First-principles data

Q: What does r²SCAN give for Li₂MnCrO₄ (C2/c, monoclinic)?
A: The formation energy from the elements is -2.3 eV per atom.

Task: estimate the r²SCAN result for NaDyO₂ (C2/c, monoclinic).
Answer: formation energy from the elements -3.1 eV per atom

Q: What does r²SCAN give for Sr₂Pt₆Zn₃ (R3̄c, rhombohedral)?
A: The formation energy from the elements is -0.7 eV per atom.

Task: estimate the r²SCAN result for CsCl-type NiSi.
Answer: formation energy from the elements -0.2 eV per atom
When NiSi (Pnma) is measured, the formation enthalpy is -89.6 kJ/mol (298 K).

Q: What does r²SCAN give for Fe₅Co₄Ge (C2/m, monoclinic)?
A: The formation energy from the elements is -0.2 eV per atom.

Q: What does r²SCAN give for C15 CaNi2 (Fd-3m)?
A: The formation energy from the elements is -0.1 eV per atom.

Task: estimate the r2SCAN+rVV10 result for Ta₃WS₈ (Imm2, orthorhombic).
Answer: formation energy from the elements -1.1 eV per atom

Task: estimate the r²SCAN result for Sc₄AsS₂ (Cmcm, orthorhombic).
Answer: formation energy from the elements -1.7 eV per atom

Q: What does r²SCAN give for Sc₆Sb₅Se (C2/m, monoclinic)?
A: The formation energy from the elements is -1.2 eV per atom.

Task: estimate the GGA-PBEsol result for Ba₂Ni₃N₂ (Aea2, orthorhombic).
Answer: formation energy from the elements -0.5 eV per atom

Task: estimate the r2SCAN+rVV10 result for Cs₂Cu₂TiSe₄ (P4₂/mcm, tetragonal).
Answer: formation energy from the elements -1.1 eV per atom

Task: estimate the r2SCANh result for MgHgTe₂ (I4̄2d, tetragonal).
Answer: formation energy from the elements -0.7 eV per atom

Task: estimate the rev-vdW-DF2 result for AgIn₅Se₈ (P4̄2m, tetragonal).
Answer: formation energy from the elements -0.5 eV per atom

Task: estimate the r²SCAN result for Pt3Cu (Cmmm).
Answer: formation energy from the elements -0.1 eV per atom

Task: estimate the r²SCAN result for Mg(SH)I (P6₃mc, hexagonal).
Answer: formation energy from the elements -0.9 eV per atom

Task: estimate the r²SCAN result for CsCl-type SrO.
Answer: formation energy from the elements -2.6 eV per atom
Measurements on SrO (Fm-3m) find a formation enthalpy of -141.2 kcal/mol (heat of oxidation per mole of metal).

Task: estimate the r2SCAN+U result for PdV2O6 (P42/mnm).
Answer: formation energy from the elements -1.8 eV per atom

Task: estimate the r2SCAN+U+rVV10 result for Na₃Mn₂Cl₈ (C2/m, monoclinic).
Answer: formation energy from the elements -1.7 eV per atom

Task: estimate the r²SCAN result for GaAsO₄ (P2₁/c, monoclinic).
Answer: formation energy from the elements -1.6 eV per atom
Experiment gives GaAsO4 (P3121) a formation enthalpy of -240.6 kcal/mol (298 K).

Task: estimate the r²SCAN result for YAl (Cmcm, orthorhombic).
Answer: formation energy from the elements -0.5 eV per atom

Q: What does r²SCAN give for Tl₃Ga₅Te₈ (P422, tetragonal)?
A: The formation energy from the elements is -0.4 eV per atom.

Task: estimate the r²SCAN result for L21 LaAg₂In.
Answer: formation energy from the elements -0.4 eV per atom

Task: estimate the r2SCAN+U result for Rb₂MnO₄ (Pnma, orthorhombic).
Answer: formation energy from the elements -1.7 eV per atom

Task: estimate the LDA result for Sc₆ZnTe₂ (P6̄2m, hexagonal).
Answer: formation energy from the elements -0.7 eV per atom